Formula & System & Method & Remark & Result \\
\hline
low-density amorphous InGaZnO$_4$ (mass density 4.75 g/cm³) containing an H_i defect & mean of the samples & r²SCAN + transition-state theory & a learned potential made the glass; the activation energy is too high, to judge by measurements & log₁₀ D$_{eff}$ (cm² s⁻¹) at 100 °C, accounting for trapping in charge state -1, with the Fermi level at the conduction-band minimum -21.0; log₁₀ D$_{eff}$ (cm² s⁻¹) at 200 °C, accounting for trapping in charge state -1, with the Fermi level at the conduction-band minimum -16.9; log₁₀ D$_{eff}$ (cm² s⁻¹) at 300 °C, accounting for trapping in charge state -1, with the Fermi level at the conduction-band minimum -14.2; log₁₀ D$_{eff}$ (cm² s⁻¹) at 400 °C, accounting for trapping in charge state -1, with the Fermi level at the conduction-band minimum -12.3 \\
oxygen vacancy in amorphous In–Ga–Zn–O (In:Ga:Zn = 2:3:1) & S3 (174-atom structural model) & HSE06 + transition-state theory with r²SCAN prefactors & a learned potential made the glass; not checked against measurements & log₁₀ D$_{eff}$ (cm² s⁻¹) at 100 °C, accounting for trapping in charge state 0, with the Fermi level at the conduction-band minimum -20.7; log₁₀ D$_{eff}$ (cm² s⁻¹) at 200 °C, accounting for trapping in charge state 0, with the Fermi level at the conduction-band minimum -16.9; log₁₀ D$_{eff}$ (cm² s⁻¹) at 300 °C, accounting for trapping in charge state 0, with the Fermi level at the conduction-band minimum -14.4; log₁₀ D$_{eff}$ (cm² s⁻¹) at 400 °C, accounting for trapping in charge state 0, with the Fermi level at the conduction-band minimum -12.7 \\
oxygen vacancy in amorphous In–Ga–Zn–O (In:Ga:Zn = 1:1:4) & S2 (156-atom structural model) & HISS + transition-state theory with r²SCAN prefactors & a learned potential made the glass; not checked against measurements; corrected for the glass's own relaxation & defect diffusivity at 100 °C in charge state +2, as log10(D in cm²/s) -24.9; defect diffusivity at 200 °C in charge state +2, as log10(D in cm²/s) -19.4; defect diffusivity at 300 °C in charge state +2, as log10(D in cm²/s) -15.9; defect diffusivity at 400 °C in charge state +2, as log10(D in cm²/s) -13.3 \\
hydrogen interstitial (H_i) in a-In-Ga-Zn-O with In:Ga:Zn = 1:4:1 & S5 (174-atom structural model) & DD-PBE0 + transition-state theory with r²SCAN prefactors & a learned potential made the glass; the activation energy is too high, to judge by measurements & log₁₀ D$_{eff}$ (cm² s⁻¹) at 300 °C, accounting for trapping in charge state -1, with the Fermi level at the conduction-band minimum -14.6 \\
H_i in a-In-Zn-O (In:Zn = 1:3) & mean of the samples & HSE06 (relaxed in HSE06) + transition-state theory with r²SCAN prefactors & a learned potential made the glass; the activation energy is too high, to judge by measurements & defect diffusivity at 100 °C in charge state +1, as log10(D in cm²/s) -18.9; defect diffusivity at 200 °C in charge state +1, as log10(D in cm²/s) -15.1; defect diffusivity at 300 °C in charge state +1, as log10(D in cm²/s) -12.7; defect diffusivity at 400 °C in charge state +1, as log10(D in cm²/s) -11.0 \\
H_i in a-In-Ga-O (In:Ga = 2:1) & S6 (180-atom structural model) & HSE06 + transition-state theory with r²SCAN prefactors & a learned potential made the glass; the activation energy is too high, to judge by measurements & defect diffusivity at 100 °C in charge state +1, as log10(D in cm²/s) -20.2; defect diffusivity at 200 °C in charge state +1, as log10(D in cm²/s) -16.2; defect diffusivity at 300 °C in charge state +1, as log10(D in cm²/s) -13.6; defect diffusivity at 400 °C in charge state +1, as log10(D in cm²/s) -11.7 \\
oxygen vacancy in amorphous gallium–zinc oxide (Ga:Zn atomic ratio 2:1) & S2 (168-atom structural model) & DD-PBE0 + transition-state theory with r²SCAN prefactors & a learned potential made the glass; not checked against measurements & defect diffusivity at 100 °C in charge state +2, as log10(D in cm²/s) -23.9; defect diffusivity at 200 °C in charge state +2, as log10(D in cm²/s) -18.8; defect diffusivity at 300 °C in charge state +2, as log10(D in cm²/s) -15.5; defect diffusivity at 400 °C in charge state +2, as log10(D in cm²/s) -13.2 \\
interstitial H in amorphous In-Ga-Zn oxide (In:Ga:Zn = 1:2:1) & 171-atom sample no. 8 & DD-PBE0 + transition-state theory with r²SCAN prefactors & a learned potential made the glass; the activation energy is too high, to judge by measurements & log₁₀ D$_{eff}$ (cm² s⁻¹) at 100 °C, accounting for trapping in charge state -1, with the Fermi level at the conduction-band minimum -31.3; log₁₀ D$_{eff}$ (cm² s⁻¹) at 200 °C, accounting for trapping in charge state -1, with the Fermi level at the conduction-band minimum -24.9; log₁₀ D$_{eff}$ (cm² s⁻¹) at 300 °C, accounting for trapping in charge state -1, with the Fermi level at the conduction-band minimum -20.7; log₁₀ D$_{eff}$ (cm² s⁻¹) at 400 °C, accounting for trapping in charge state -1, with the Fermi level at the conduction-band minimum -17.7 \\
oxygen vacancy in amorphous In–Ga–Zn–O (In:Ga:Zn = 5:1:6) & mean of the samples & HSE06 + transition-state theory with r²SCAN prefactors & a learned potential made the glass; not checked against measurements & log₁₀ D$_{eff}$ (cm² s⁻¹) at 100 °C, accounting for trapping in charge state 0, with the Fermi level at the conduction-band minimum -18.1; log₁₀ D$_{eff}$ (cm² s⁻¹) at 200 °C, accounting for trapping in charge state 0, with the Fermi level at the conduction-band minimum -14.6; log₁₀ D$_{eff}$ (cm² s⁻¹) at 300 °C, accounting for trapping in charge state 0, with the Fermi level at the conduction-band minimum -12.3; log₁₀ D$_{eff}$ (cm² s⁻¹) at 400 °C, accounting for trapping in charge state 0, with the Fermi level at the conduction-band minimum -10.7 \\
H_i in a-In-Ga-O (In:Ga = 1:5) & S6 (180-atom structural model) & HSE06 + transition-state theory with r²SCAN prefactors & a learned potential made the glass; the activation energy is too high, to judge by measurements & defect diffusivity at 100 °C in charge state +1, as log10(D in cm²/s) -22.1; defect diffusivity at 200 °C in charge state +1, as log10(D in cm²/s) -17.8; defect diffusivity at 300 °C in charge state +1, as log10(D in cm²/s) -14.9; defect diffusivity at 400 °C in charge state +1, as log10(D in cm²/s) -12.9 \\
oxygen vacancy in amorphous In–Ga–Zn–O (In:Ga:Zn = 2:1:3) & S7 (162-atom structural model) & r²SCAN + transition-state theory & a learned potential made the glass; not checked against measurements & log₁₀ D$_{eff}$ (cm² s⁻¹) at 100 °C, accounting for trapping in charge state 0, with the Fermi level at the conduction-band minimum -20.4; log₁₀ D$_{eff}$ (cm² s⁻¹) at 200 °C, accounting for trapping in charge state 0, with the Fermi level at the conduction-band minimum -16.2; log₁₀ D$_{eff}$ (cm² s⁻¹) at 300 °C, accounting for trapping in charge state 0, with the Fermi level at the conduction-band minimum -13.4; log₁₀ D$_{eff}$ (cm² s⁻¹) at 400 °C, accounting for trapping in charge state 0, with the Fermi level at the conduction-band minimum -11.4 \\
an O vacancy in amorphous In-Ga-Zn oxide (In:Ga:Zn = 3:2:1) & mean over samples & HSE06 + transition-state theory with r²SCAN prefactors & a learned potential made the glass; not checked against measurements & log₁₀ D$_{eff}$ (cm² s⁻¹) at 100 °C, accounting for trapping in charge state 0, with the Fermi level at the conduction-band minimum -19.6; log₁₀ D$_{eff}$ (cm² s⁻¹) at 200 °C, accounting for trapping in charge state 0, with the Fermi level at the conduction-band minimum -15.6; log₁₀ D$_{eff}$ (cm² s⁻¹) at 300 °C, accounting for trapping in charge state 0, with the Fermi level at the conduction-band minimum -13.1; log₁₀ D$_{eff}$ (cm² s⁻¹) at 400 °C, accounting for trapping in charge state 0, with the Fermi level at the conduction-band minimum -11.3 \\